Computed values

According to HSE06, Ag4SiGeS6 (Cm) (at 8 GPa) has a computed minimum direct band gap of 2.220 eV.
According to PBEsol, Cd3Hg2Zn3S8 (No. 156) has a hole effective mass mh* harmonically averaged over directions of 0.272 m0.
According to PBEsol, Ru2Sn3Pb (No. 42) has a volume per atom of 19.7 A^3/atom.
According to r2SCAN+D3(BJ)-ATM, C5H6N2S5 (P-1) has an average electron effective mass of 1.29 m0.
According to SevenNet-l3i5 (machine-learned potential), Mn4Pt2LiCu (No. 21) has an E_form of -0.15 eV atom⁻¹.
At the r2SCAN level, PbSnSTe (No. 160) shows a hole effective mass mh* harmonically averaged over directions of 0.087 m0.
At the evGW0@PBEsol level, Zn2TiSe4 (No. 121) shows a computed band-gap energy of 2.46 eV.
At the PBEsol level, CrPt9Ag2 (No. 123) (NSP calculation) shows a N(E) within ~0.4 eV of EF of 1.154 states/eV per atom and a total energy with respect to the ferromagnetically initialized calculation of 319.0 meV per Cr atom.
According to PBEsol, YRu2Li3 (No. 191) has a lowest zone-centre optic mode frequency (negative when imaginary) of 71.46 cm-1.
At the WC level, La2Co3RuGe4 (No. 115) (remark: doubtful: it includes the strain energy of another functional's geometry) shows an E_form of -0.63 eV atom⁻¹.
According to LDA, Pd2Te (No. 194) (remark: doubtful: it includes the strain energy of another functional's geometry) has an E_form of -0.15 eV atom⁻¹.
At the PET-MAD-S 1.6+D3(BJ) (machine-learned potential) level, Ba3Sc2Bi4 (No. 12) shows a K0 of 23 GPa.